Computed values

According to RPBE on rescaled r²SCAN geometries, an isolated [100] nanowire with a diameter of 0.45 nm, made of TiSi2 (Cmcm) (4 atoms per unit cell, composition TiSi3) (remark: partly reconstructed from the ideal cut) has a largest local magnetic moment on any atom of 1.28 Bohr magnetons, a lowest signed atom-resolved magnetic moment (positive along the largest moment) of -0.03 Bohr magnetons and a Σμ_i over all atoms in the 4-atom cell of 1.23 Bohr magnetons.